First-principles data

PuNaRb2Cl6 in P21/c | r2SCAN+rVV10 | magnetization: 0.20 T
Pu3AgTl2O12 in R-3m | r2SCAN+U | magnetization: 0.040 T
IrMn5 in Cmmm | r²SCAN | magnetization: 0.42 T | spin polarisation at the Fermi level: -15 %
ZnPt3Ni12 in P4/mmm | r²SCAN | magnetization: 0.60 T | spin polarisation at the Fermi level: -69 %